We ran r2SCAN-D4/SMD//B3LYP-D4 on aqueous Si–N cleavage of the SiF₃-NHSiF₃ cluster model of SiN_x with water as the reactant and H₃PO₄ as the promoter (3 further explicit waters, etchant at 1 mol/L, associative path) (remark: this method missed its lab check) and found that its Gibbs energy of the reactant complex relative to the separated reactants (25 °C) is 13.3 kJ/mol, its Gibbs energy of the first intermediate relative to the separated reactants (adduct, 25 °C) is -10.1 kJ/mol, its Gibbs energy of the second transition state relative to the separated reactants (Si-O forms and H transfer, 25 °C) is 25.8 kJ/mol, its Gibbs energy of the second intermediate relative to the separated reactants (adduct, 25 °C) is 2.8 kJ/mol, its Gibbs energy of the third transition state relative to the separated reactants (2 H transfers, 25 °C) is 19.3 kJ/mol and its Gibbs energy of the third intermediate relative to the separated reactants (adduct, 25 °C) is -19.9 kJ/mol.
We ran RPBE//rev-vdW-DF2 on the reaction Ti(N(CH3)2)3Cp(g) + 2 SiHCl3(g) → TiSi(s) + SiCl4(g) + 4 C2H4(g) + 3 HCN(g) + 2 H2(g) + 2 HCl(g) (remark: this method missed its lab check, putting depositions too far uphill) and found that its electronic reaction energy is 7.52 eV, its reaction free energy with each gas at 1 bar (200 °C) is 0.26 eV, its reaction free energy with each gas at 1 bar (300 °C) is -1.06 eV and its reaction free energy with each gas at 1 bar (400 °C) is -2.37 eV.
When polar orthorhombic (Pca21) HfO2 with Sc on 6.25% of the cation sites and compensating vacancies on 1.56% of the O sites ((001) film at +3% biaxial strain, one quasi-random Hf30Sc2O63 cell, uniform polarization reversal with oxygen crossing the cation planes, through Pbcm) is calculated with GGA-PBEsol (remark: not checked against measurements), the switching barrier is 169.7 meV per formula unit, the energy of the reversed state relative to the start, with the dopants left in place is 2.4 meV per formula unit and the spontaneous polarization (half the charge switched along c) is 71.9 μC/cm².
We ran optB88-vdW//rev-vdW-DF2 on HCHO* dissociation into HCO* + H* on the Rh(111) surface at an acac coverage of 1.9 nm⁻² (1.57 nm² cell, acac: acetylacetonate) (remark: the same calculation in rev-vdW-DF2 missed its lab check on clean surfaces' barriers; any barrier to entering the layer is left out) and found that its energy of the transition state relative to the gas-phase reactant is -0.93 eV.
We ran GGA-PBEsol on an ordered alloy with Ni on 1 of 16 Ru sites in Ru [P63/mmc] (neutral Ru15Ni cell of symmetry P-6m2, in tension along [0001], other stresses relaxed) and found that its true tensile stress (at 1% tensile strain) is 5.61 GPa, its true tensile stress (at 2.5% tensile strain) is 13.5 GPa, its true tensile stress (at 5% tensile strain) is 25.0 GPa, its true tensile stress (at 7.5% tensile strain) is 34.4 GPa, its true tensile stress (at 8.8% tensile strain) is 37.6 GPa and its true tensile stress (at 10% tensile strain) is 39.7 GPa.
We ran ωB97M-V//r2SCAN+rVV10 on ZrCl₄ adsorbed on α-cristobalite SiO₂(101) with 4.9 NH₂ per nm² (coverage 0.61 per nm², intact) (remark: not checked against measurements; the surface is metastable, as it has a lower form) and found that its adsorption energy (negative if bound) is -1.82 eV.
When a complex of substitutional Mg on the Al site and substitutional B on the Al site in Al1 N1 (charge 0, spin 1/2, about Cs symmetry, nucleus: Al with 4 N at 1.87 to 1.90 Å, 1.9 Å from the atom with the most spin) is calculated with HSE06 hybrid DFT, the quadrupole coupling eQVzz/h of ²⁷Al is 4.79 MHz, the field-gradient asymmetry η is 0.13, the net spin on the atom (in its Voronoi cell) is 0.003 electrons, the net s spin on the atom (in its PAW sphere) is -0.003 electrons, the net p spin on the atom (in its PAW sphere) is -0.004 electrons and the net d spin on the atom (in its PAW sphere) is 0.004 electrons.
When the gas-phase ligand exchange via proton transfer SnCl₄ + CH₃CH(CH₃)OH → Sn(CH₃CH(CH₃)O)Cl₃ + HCl is calculated with transition-state theory with Eckart tunneling on r2SCAN-D4//ωB97X-D3(BJ) (remark: the same calculation in ωB97M-V missed its lab check on rates), the log10 of the rate constant in cm³ molecule⁻¹ s⁻¹ (100 °C, high-pressure limit) is -18.8, the log10 of the rate constant in cm³ molecule⁻¹ s⁻¹ (200 °C, high-pressure limit) is -18.0, the log10 of the rate constant in cm³ molecule⁻¹ s⁻¹ (300 °C, high-pressure limit) is -17.5 and the log10 of the rate constant in cm³ molecule⁻¹ s⁻¹ (400 °C, high-pressure limit) is -17.1.
When substitutional N on the O site in amorphous In-Zn-O (In:Zn = 5:1) (at an O site originally bonded to In at 2.04 Å, In at 2.07 Å, In at 2.11 Å) is calculated with HSE06 (relaxed in HSE06) (remark: a learned potential made the glass; not checked against measurements, and a related check on crystals missed; one site in one model; includes a lasting rearrangement of the glass), the effective correlation energy U is -0.02 eV.
When an O atom (bonded to 1 In and 2 Ga at 1.80 to 2.23 Å) in a-In-Ga-O (cation ratio In:Ga = 1:5) (defect-free, quenched sample 4) is calculated with LAK on r2SCAN geometries (remark: such values missed their lab check; a learned potential made the glass), the quadrupole coupling C_Q of ¹⁷O is 4.72 MHz.
When an O atom (bonded to 1 In and 3 Zn; 3.38 Å from the defect) at interstitial H (charge +1; as a hydroxyl; nearest metals Zn at 2.3 Å, Zn at 2.4 Å, Zn at 2.5 Å, In at 2.6 Å and Zn at 2.7 Å) in a-In-Zn-O (cation ratio In:Zn = 1:2) is calculated with LAK on r2SCAN geometries (remark: such values missed their lab check; a learned potential made the glass; includes a lasting rearrangement of the glass), the quadrupole coupling C_Q of ¹⁷O is 2.42 MHz.
When an O atom (in C5O5W; bonded to C; one of 2 alike) of reacted W(CO)6 (split into C5O5W (on Ta) and CO (on Ta)) on bare Ta(110) slab (coverage 0.81 per nm²) is calculated with r2SCAN ΔSCF on r2SCAN+rVV10 geometries (remark: its lab check passed, but had no case like this; other products may be lower; a charge-transfer final state, so the main line may lie higher), the core-level O 1s binding energy (from the Fermi level, calibrated to one measured line) is 532.23 eV.
We ran GGA-PBEsol on Na-substituted polar orthorhombic HfO₂ with Na on 6.25% of cation sites and 4.69% of the O sites vacant to compensate it (stress-free, one quasi-random Hf30Na2O61 cell, uniform polarization reversal through the tetragonal structure) (remark: the same calculation in r2SCAN+rVV10 missed its lab check; the tetragonal structure is distorted; real films switch at far lower fields) and found that its intrinsic coercive field from the path's steepest slope (forward) is 8.9 MV/cm and its intrinsic coercive field from the path's steepest slope (backward) is 12.9 MV/cm.
We ran optB88-vdW//rev-vdW-DF2 on PtCl2(CO)2 adsorbed on Si-terminated PtSi(011) (axes b < a < c) precovered with 5.7 Cl per nm² (1.58 nm² cell) (remark: a rough estimate, and no saddle; the path's top lies elsewhere) and found that its energy to press the molecule through the layer, relative to the gas is 0.65 eV.
When a complex of substitutional S on the O site and substitutional C on the O site in m-HfO₂ (charge +1, spin 1/2, on the O site with 3 Hf at a mean 2.08 Å and the O site with 3 Hf at a mean 2.08 Å, about C1 symmetry, nucleus: Hf with 6 O at 2.03 to 2.27 Å, 1 C at 2.25 Å and 1 S at 3.22 Å, 2.25 Å from the atom with the most spin) is calculated with DD-PBE0 on HSE06 geometries (remark: the isotropic part lacks core polarization), the isotropic ¹⁷⁷Hf hyperfine coupling a is 18.4 MHz and the axial ¹⁷⁷Hf hyperfine coupling b (A∥ = a + 2b) is 3.16 MHz.
We ran r2SCAN+rVV10 on one Re atom on substrate-free monolayer 1H-MoTe₂ with an isolated O_Te point defect in the top Te sublayer (where it lands from below) (remark: this method missed its lab check) and found that its height above the sheet's mid-plane is -1.32 Å.
When the reactant complex of the gas-phase ligand exchange Rh(EtCp)(CO)2 + Al(CH3)3 → Rh(CH3)(CO)2 + Al(EtCp)(CH3)2 (singlet) is calculated with PBE0-D3(BJ)//ωB97X-D3(BJ) (remark: not checked against measurements), the enthalpy at 298 K relative to the separated reactants is -56.1 kJ/mol.
We ran r2SCAN molecular dynamics on the recoil ejection of H from the surface of HF-modified H:Si₀.₅Ge₀.₅(100)-(2×1) (3.3 added HF/nm², originally one H per dimer atom) (kick along the outward normal to the H atom, which has 1 H-Ge bond to the surface and lies 1.79 Å below the highest atom, 1.22 nm² cell at 0 K, one trajectory after a recoil of 3.356 eV) and found that its rise of the H (at 2.25 fs) is 0.53 Å, its rise of the H (at 5.28 fs) is 1.05 Å, its rise of the H (at 9.82 fs) is 1.56 Å, its rise of the H (at 16.24 fs) is 2.04 Å and its rise of the H (at 24.46 fs) is 2.51 Å.
When the sublimation 1/2 In2(C4H7O3)2(Me)4(s) → InC6H13O3(g) (C4H7O3 has SMILES COC(=O)C(C)[O-]) (molecular crystal, space group P21) is calculated with rev-vdW-DF2 (remark: this method missed its lab check on differences between like compounds; this functional's sublimation energies depend on the pseudopotentials), the static sublimation energy (no vibrations) is 138.5 kJ/mol and the sublimation enthalpy at 298 K is 131.6 kJ/mol.
When a complex of substitutional Y on the Hf site and substitutional Al on the Zr site in ordered Hf₀.₅Zr₀.₅O₂ [Pc] (polar orthorhombic phase, Hf and Zr in alternate (001) planes, charge 0, atom: O with 1 O at 1.51 Å, 1 Al at 2.08 Å, 1 Zr at 2.18 Å and 1 Y at 2.39 Å, 2.1 Å from the defect) is calculated with r2SCAN ΔSCF (remark: such values missed their lab check; less sure, as charge may have moved towards the hole), the core-level O 1s binding-energy shift (relative to the same site in the perfect crystal) is 2.67 eV, the core-level O 1s binding-energy shift (relative to the mean over O's sites in the perfect crystal) is 2.45 eV and the final-state (screening) part of the O 1s shift (relative to the same site in the perfect crystal) is 0.19 eV.
We ran r2SCAN meta-GGA on vacancy-assisted Zn migration in Al1 C1 Ta2 [P6₃/mmc] (on Al's site, paired with a vacancy of Al) (remark: this method missed its lab check) and found that its activation energy of diffusion at a fixed vacancy concentration is 0.73 eV.
We ran r2SCAN+rVV10 on the reaction Si-Si + NH3 → Si-NH2 + H-Si of one molecule with one Si-Si bond in Si₄₀O₇₀ model of amorphous SiOₓ with x = 1.75 (at one 2.35 Å bond picked as typical, with the attacked Si bonded to 3 O and 1 Si, and the leaving Si to 3 O and 1 Si at angles of 102°, 103° and 132° to the bond) (remark: this method missed its lab check on reaction energies; the glass is a bond-switching model; other bonds change too) and found that its reaction energy (from the free gas and the empty glass, negative if favourable) is 0.03 eV.
We ran HSE06 on r2SCAN geometries on cubic BN (F-43m) with Sn on 3.12% of the B sites (2.7×10²¹ cm⁻³) (periodic array of neutral dopants, at the undoped r2SCAN lattice, no spin-orbit coupling) (remark: not checked against measurements) and found that its band velocity relative to the undoped band's (corrected for the array's band folding, at the Fermi surface) is 0.96, its spectral weight kept by the unfolded band (at the Fermi surface) is 91 %, its share of the band on Sn (at the Fermi surface) is 10 % and its share of the band on the replaced atom before doping (at the Fermi surface) is 1.9 %.
When amorphous Ru36Ta54N10 (melt-quenched) is calculated with GGA-PBEsol (remark: a learned potential made the glass), the density of states at the Fermi level is 0.70 states/(eV atom).